compound & space group & theory & reflectance at 450 nm [%] & reflectance at 550 nm [%] & reflectance at 633 nm [%] & reflectance at 650 nm [%] \\
\hline
vanadium zinc carbide V$_{4}$ZnC$_{3}$ & P6$_{3}$/mmc & r2SCAN meta-GGA & 48 & 57 & 59 & 60 \\
V-Rh-Ir compound V$_{2}$RhIr$_{5}$ & Amm2 & r2SCAN meta-GGA & 71 & 67 & 66 & 65 \\